First-principles data

the gas-phase dissociative ionization e⁻ + TaO → Ta⁺ + O + 2 e⁻ | r2SCAN-D4//ωB97X-D3(BJ) (remark: not checked against measurements; an atom's spin-orbit lowering may be too small) | thermochemical reaction threshold ΔE(0 K): 15.40 eV
gas-phase dissociative electron attachment e⁻ + WCl5(NHMe) → WCl5 + NHMe⁻ | PBE0-D3(BJ)//ωB97X-D3(BJ) (remark: not checked against measurements) | thermochemical reaction threshold ΔE(0 K): 1.92 eV
gas-phase ion-pair formation e⁻ + GeMe3(OPh) → GeMe3⁺ + OPh⁻ + e⁻ | ωB97M-V//ωB97X-D3(BJ) (remark: not checked against measurements) | thermochemical reaction threshold ΔE(0 K): 7.40 eV
the gas-phase dissociative ionization e⁻ + SiH2(SH) → SiH2⁺ + SH + 2 e⁻ | B2GP-PLYP-D3(BJ)//ωB97X-D3(BJ) (remark: not checked against measurements) | thermochemical reaction threshold ΔE(0 K): 11.78 eV
gas-phase dissociative ionization e⁻ + SiMe3(NC4H8) → SiMe2(NC4H8)⁺ + CH3 + 2 e⁻, ligand: pyrrolidino | r2SCAN-D4//ωB97X-D3(BJ) (remark: not checked against measurements) | thermochemical reaction threshold ΔE(0 K): 8.91 eV
gas-phase dissociative electron attachment e⁻ + PtMe2(cod) → PtMe2⁻ + cod, cod: 1,5-cyclooctadiene | ωB97M-V//ωB97X-D3(BJ) (remark: not checked against measurements) | thermochemical reaction threshold ΔE(0 K): 1.59 eV
gas-phase dissociative ionization e⁻ + Rh(iPr-amd)(CO)2 → Rh(iPr-amd)(CO) + CO⁺ + 2 e⁻, iPr-amd: N,N'-diisopropylacetamidinato | B2GP-PLYP-D3(BJ)//ωB97X-D3(BJ) (remark: not checked against measurements) | thermochemical reaction threshold ΔE(0 K): 16.45 eV
dissociative electron attachment to gas-phase ZnHBr yielding H⁻ and ZnBr | ωB97M-V//ωB97X-D3(BJ) (remark: not checked against measurements) | thermochemical reaction threshold ΔE(0 K): 2.60 eV
gas-phase dissociative electron attachment e⁻ + SiCl3(OMe) → SiCl3⁻ + OCH3 | CCSD(T)//ωB97X-D3(BJ) (remark: not checked against measurements) | thermochemical reaction threshold ΔE(0 K): 2.21 eV
gas-phase electron-impact dissociative ionization e + C2F3 → C2F2⁺ + F + 2e, parent molecule: trifluorovinyl radical | ωB97M-V//ωB97X-D3(BJ) (remark: not checked against measurements) | thermochemical reaction threshold ΔE(0 K): 14.04 eV
gas-phase dissociative electron attachment e⁻ + Ti(NMe2)2 → Ti(NMe2)⁻ + NMe2 | B2GP-PLYP-D3(BJ)//ωB97X-D3(BJ) (remark: not checked against measurements) | thermochemical reaction threshold ΔE(0 K): 2.93 eV
gas-phase electron-impact dissociative ionization e + GaF3(C2H4) → GaF2(C2H4)⁺ + F + 2e | ωB97M-V//ωB97X-D3(BJ) (remark: not checked against measurements) | thermochemical reaction threshold ΔE(0 K): 12.88 eV
gas-phase dissociative ionization e⁻ + Zr(OiPr)3 → Zr(OiPr)2⁺ + OiPr + 2 e⁻ | r2SCAN-D4//ωB97X-D3(BJ) (remark: not checked against measurements) | thermochemical reaction threshold ΔE(0 K): 10.56 eV
the gas-phase dissociative electron attachment e⁻ + ZrCpF3 → ZrCpF2⁻ + F | r2SCAN-D4//ωB97X-D3(BJ) (remark: not checked against measurements) | thermochemical reaction threshold ΔE(0 K): 6.08 eV
gas-phase dissociative ionization e⁻ + SiMe3(StBu) → SiMe2(StBu)⁺ + CH3 + 2 e⁻ | r2SCAN-D4//ωB97X-D3(BJ) (remark: not checked against measurements) | thermochemical reaction threshold ΔE(0 K): 9.38 eV
the gas-phase dissociative electron attachment e⁻ + RuI2(CO)2 → RuI2(CO)⁻ + CO | CCSD(T)//ωB97X-D3(BJ) (remark: not checked against measurements) | thermochemical reaction threshold ΔE(0 K): -1.60 eV
the gas-phase dissociative ionization e⁻ + ZrCl3(OCH2CF3) → ZrCl2(OCH2CF3)⁺ (rearranged) + Cl + 2 e⁻ | ωB97M-V//ωB97X-D3(BJ) (remark: not checked against measurements) | thermochemical reaction threshold ΔE(0 K): 11.79 eV
dissociative electron attachment to gas-phase RuF2 yielding F⁻ and RuF | CCSD(T)//ωB97X-D3(BJ) (remark: not checked against measurements) | thermochemical reaction threshold ΔE(0 K): 2.00 eV
the gas-phase dissociative electron attachment e⁻ + RuCpH(CO) → RuH(CO) + Cp⁻ | r2SCAN-D4//ωB97X-D3(BJ) (remark: not checked against measurements) | thermochemical reaction threshold ΔE(0 K): 1.96 eV
gas-phase dissociative ionization e⁻ + Bi(OMe)2 → Bi(OMe) + OCH3⁺ (rearranged) + 2 e⁻ | ωB97M-V//ωB97X-D3(BJ) (remark: not checked against measurements) | thermochemical reaction threshold ΔE(0 K): 9.35 eV
reaction ZrCl4(C2H4)(g) + e⁻ → ZrCl3(C2H4)⁺(g) + Cl⁻(g) + e⁻ | B2GP-PLYP-D3(BJ)//ωB97X-D3(BJ) (remark: not checked against measurements) | thermochemical reaction threshold ΔE(0 K): 7.68 eV
reaction GeCl3Br(g) + e⁻ → GeCl2Br⁺(g) + Cl⁻(g) + e⁻ | ωB97M-V//ωB97X-D3(BJ) (remark: not checked against measurements) | thermochemical reaction threshold ΔE(0 K): 8.49 eV
the gas-phase dissociative ionization e⁻ + RuI(CO)2 → Ru(CO)2⁺ + I + 2 e⁻ | B2GP-PLYP-D3(BJ)//ωB97X-D3(BJ) (remark: not checked against measurements) | thermochemical reaction threshold ΔE(0 K): 10.49 eV
the gas-phase dissociative electron attachment e⁻ + TaF2Cl2 → TaFCl2⁻ + F | ωB97M-V//ωB97X-D3(BJ) (remark: not checked against measurements) | thermochemical reaction threshold ΔE(0 K): 4.64 eV